Calculated properties

Calculations on Cu₂Ge₂Y (space group I4/mmm) with r2SCAN yield a dν/dP of the highest-wavenumber mode of 4.5 cm-1/GPa, a Grüneisen parameter γ_i of the highest-wavenumber mode of 1.88, a lowest mode Grüneisen constant from 50 cm-1 upwards of 1.87 and a B of 110 GPa.
Calculations on LaRhP (space group I41md) with r2SCAN yield a dν/dP of the highest-wavenumber mode of 4.6 cm-1/GPa, a Grüneisen parameter γ_i of the highest-wavenumber mode of 1.81, a lowest mode Grüneisen constant from 50 cm-1 upwards of 1.0 and a B of 123 GPa.
With r2SCAN, we obtain for stannite CdCu₂GeSe₄ a dν/dP of the highest-wavenumber mode of 5.9 cm-1/GPa, a Grüneisen parameter γ_i of the highest-wavenumber mode of 1.43, a lowest mode Grüneisen constant from 50 cm-1 upwards of 0.1 and a B of 64 GPa.
With r2SCAN, we obtain for GaRhZr (space group P-62m) a dν/dP of the highest-wavenumber mode of 2.2 cm-1/GPa, a Grüneisen parameter γ_i of the highest-wavenumber mode of 1.56, a lowest mode Grüneisen constant from 50 cm-1 upwards of 0.9 and a B of 161 GPa.